cristobalite-type GeO2 in P41212 was studied in MS2, where its average electron effective mass equals 0.44 m₀. Tl4O5Te in I4/m was studied in DFT-PBEsol, where its average electron effective mass equals 0.32 m₀. Within DFT (r2SCAN), ZnSn3O4 in I4mm is found to have an average electron effective mass of 0.33 m₀. C16H10ZnN4O2 in P-1 (at 4 GPa) was studied in N12 (remark: doubtful), where its average electron effective mass equals 5.52 m₀. Al2AsSb in Aem2 was studied in BEEF-vdW, where its average electron effective mass equals 0.30 m₀. Within DFT-PBEsol, brownmillerite Sr2In2O5 in Ima2 is found to have an average electron effective mass of 0.29 m₀. Ga4TeSe3 in Cm (+2.4% uniaxial strain along [010], other dimensions held) was studied in vdW-DF-C09 (remark: doubtful: the differences between the cells may be largely numerical noise or rounding), where its average electron effective mass equals 0.11 m₀. Within DFT-PBEsol, CuGaSiTe4 in I-4 is found to have an average electron effective mass of 0.39 m₀. FeGa3 in P42/mnm was studied in DFT (r2SCAN), where its average electron effective mass equals 0.95 m₀. A sheet of PbI2 (-1% biaxial strain in its plane) was studied in rSCAN, where its average electron effective mass equals 0.28 m₀. Within hybrid DFT (HSE06), RbBaCl3 in R-3 (on the lattice of RbPbCl3) is found to have an average electron effective mass of 0.46 m₀. CsTlPdSe2 in Imm2 was studied in DFT (LDA), where its average electron effective mass equals 0.62 m₀. C7H4I2Se in P21/m was studied in PBEsol+D3(BJ) (remark: doubtful), where its average electron effective mass equals 1.96 m₀. tetragonal CsPbBr3 (-2% uniaxial strain along [001]) was studied in TASK (remark: doubtful: the result may have an error that comes from the set-up or the analysis), where its average electron effective mass equals 0.30 m₀. Within DFT (r2SCAN), CsGeBiI6 in P312 is found to have an average electron effective mass of 0.65 m₀. Within r2SCAN-L, YGa2AlN4 in I-4 is found to have an average electron effective mass of 0.26 m₀. Within r2SCAN+rVV10, Cd2Mg6S5Te3 in P3m1 is found to have an average electron effective mass of 0.28 m₀. KNiO6I in P312 was studied in DFT (r2SCAN) (remark: doubtful: two programs disagree under PBEsol), where its average electron effective mass equals 3.82 m₀. Li6PO5I in F-43m (+2% biaxial strain in the (001) plane) was studied in DFT-PBEsol, where its average electron effective mass equals 0.51 m₀. Ag2SbOF5 in Imm2 was studied in DFT (r2SCAN), where its average electron effective mass equals 0.53 m₀. RuBi4Br2 in I4/m (+2% biaxial strain in the (110) plane) was studied in rev-vdW-DF2 (remark: doubtful: the cells may differ in a second way, such as a distortion that only some of them made, so their differences needn't come from the stated change), where its average electron effective mass equals 0.49 m₀. LaVSe4 in I41/a was studied in AM05, where its average electron effective mass equals 1.67 m₀. Pb2ZnWO6 in Fm-3m (on the lattice of Ba2ZnWO6) was studied in DFT (r2SCAN), where its average electron effective mass equals 1.39 m₀. Within PBEsol+D3, PN2F5 in P1 (remark: doubtful) is found to have an average electron effective mass of 3.05 m₀.